Simulation summary

COOH on (CH3)3CN-precovered Mo(110) (1.7 (CH3)3CN/nm²), A = 1.75 nm² | RPBE//rev-vdW-DF2 (remark: the same calculation in rev-vdW-DF2 missed its lab check on clean surfaces) | formation energy relative to H2O(g), CH4(g) and H2(g): 1.44 eV